Ba3O9Ti2Zr (space group P4mm, tetragonal), +2.25% biaxial strain in the (001) plane; DFT (PBEsol); relative change in the (001) interplanar spacing -1.646 %
N3TaV2 (space group P-6m2, hexagonal), on the lattice of TaNb2N3; DFT (PBE); mean nearest-neighbor separation 2.222 Å; average nearest-neighbor distance at the 6-coordinate V site 2.211 Å